Calculated properties

r²SCAN+SOC run on B2 RuAl [Pm-3m], Cr substituting for Al, 1 in 16 finished: average DOS within approximately ±0.4 eV of the Fermi level = 0.696 states/eV per atom
HSE06 run on (001) ScHfNi surface [Pnma, No. 62], 11.4 Å thin film finished: average DOS within approximately ±0.2 eV of the Fermi level = 0.572 states/eV per atom
SCAN+rVV10 run on MgHgS2 [Cm], (010) surface, 4.1 Å film finished: electron affinity (EA) = 3.9 eV
HSE06 run on CoNiGe [P-62m], (10-10) surface, 5.7 Å film finished: magnetic moment per atom = 0.7 Bohr magnetons per atom
HSEsol run on (110) ordered In0.5Ga0.5As surface [I-42d, No. 122], 10.4 Å thin film finished: ionization energy = 5.3 eV
DD-PBE0 run on Cd6STe5 [P3m1, No. 156] finished: calculated largest gap near EF = 1.171 eV, calculated HOMO-LUMO energy gap ΔEHL = 1.171 eV
r²SCAN+D3(BJ)-ATM run on Ca2HgBr6 [C2/m, No. 12], nanosheet, 4-layer stack (remark: doubtful) finished: direction-averaged hole mass mh (harmonic mean) = 0.979 m_0
GGA-PBEsol run on La2Pd3AgP4 [P-4m2, No. 115], neutral Pd vacancy (4-fold site), 40-atom simulation cell finished: average DOS within approximately ±0.4 eV of the Fermi level = 0.330 states/eV per atom